DFT results

We ran r²SCAN+U on YCuO2 (I4/mmm) and found that its bulk modulus B is 82 GPa.
We ran r²SCAN+D4 on Y2CBr2 (P-3m1) and found that its bulk modulus B is 36 GPa.